We ran optB86b-vdW on Ge1 Ru3 Si2 Ti3 (P-62m) and found that its formation energy per atom is -0.71 eV per atom.
We ran rev-vdW-DF2 on Nb1 W1 (Pmm2) (remark: doubtful: it includes the strain energy of another functional's geometry) and found that its formation energy per atom is 0.11 eV per atom.
We ran WC on Br5 Cs2 I1 Sn2 (Amm2) (remark: doubtful: it includes the strain energy of another functional's geometry) and found that its formation energy per atom is -1.30 eV per atom.
When O4 P1 Sc1 (P2/c) is calculated with TPSS (remark: doubtful: it includes the strain energy of another functional's geometry), the formation energy per atom is -2.59 eV per atom.
We ran MACE-MPA-0 (machine-learned potential) on Lu1 Zr3 (Pmm2) and found that its formation energy per atom is 0.02 eV per atom.
We ran LDA on Br6 Cd1 Cs1 Ga1 (P312) and found that its formation energy per atom is -1.31 eV per atom.
We ran GGA-PBEsol on Ga3 Pt1 Sc2 (P3m1) and found that its formation energy per atom is -0.84 eV per atom.
We ran MACE-MPA-0 (machine-learned potential) on Rb7LiO4 (P-43m) and found that its formation energy per atom is -0.97 eV per atom.
When Ag1 Au2 Nb1 (P4/mmm) is calculated with HSE, the formation energy per atom is -0.08 eV per atom.
We ran PET-OMAD-S+D3(BJ) (machine-learned potential) on S1 Sb1 Y1 Zn1 (R-3m) and found that its formation energy per atom is -1.11 eV per atom.
When Cl5 F1 Pb2 (I4mm) is calculated with MS2 (remark: doubtful: it includes the strain energy of another functional's geometry), the formation energy per atom is -1.00 eV per atom.
We ran HSE06+D3(BJ) on S4 Te2 Zr3 (P3m1) and found that its formation energy per atom is -1.58 eV per atom.